Computed values

According to PBE, a two-dimensional structure of BN (boron nitride) has a mean in-plane Young's modulus of the sheet of 275.1 N/m. According to r²SCAN, a two-dimensional structure of Bi2Se3 (dibismuth triselenide) has a mean in-plane Young's modulus of the sheet of 26.96 N/m. According to PBE, a two-dimensional structure of GaTe (gallium monotelluride) has a mean in-plane Young's modulus of the sheet of 54.16 N/m. According to PBE, a two-dimensional structure of indium gallium selenide InGaSe2 has a mean in-plane Young's modulus of the sheet of 53.45 N/m. At the PET-OMAD-S+D3(BJ) (machine-learned potential) level, a two-dimensional structure of SnO2 (tin(IV) oxide) shows a mean in-plane Young's modulus of the sheet of 121.3 N/m. According to WC, a two-dimensional structure of MoSeTe has a mean in-plane Young's modulus of the sheet of 96.76 N/m. According to PBE, a two-dimensional structure of GeSe (germanium(II) selenide) has a mean in-plane Young's modulus of the sheet of 34.81 N/m. At the SevenNet-0 (machine-learned potential) level, a two-dimensional structure of MoSe2 (molybdenum(IV) selenide) shows a mean in-plane Young's modulus of the sheet of 62.47 N/m. At the PBE level, a two-dimensional structure of SnSSe shows a mean in-plane Young's modulus of the sheet of 60.41 N/m. According to PBEsol, a two-dimensional structure of GeSb2Te4 (GST-124) has a mean in-plane Young's modulus of the sheet of 88.81 N/m. At the Stillinger-Weber (force field) level, a two-dimensional structure of molybdenum tungsten selenide MoW2Se6 shows a mean in-plane Young's modulus of the sheet of 117.8 N/m. At the SevenNet-0 (machine-learned potential) level, a two-dimensional structure of BiSbSeTe2 shows a mean in-plane Young's modulus of the sheet of 30.55 N/m. At the PBE+U level, a two-dimensional structure of tungsten molybdenum telluride WMoTe4 shows a mean in-plane Young's modulus of the sheet of 78.65 N/m. At the rVV10 level, a two-dimensional structure of GeBi2Se2Te2 shows a mean in-plane Young's modulus of the sheet of 68.67 N/m. At the SevenNet-0 (machine-learned potential) level, a two-dimensional structure of Sn2SSe shows a mean in-plane Young's modulus of the sheet of 25.63 N/m. According to LDA, a two-dimensional structure of In2TeSe has a mean in-plane Young's modulus of the sheet of 49.58 N/m.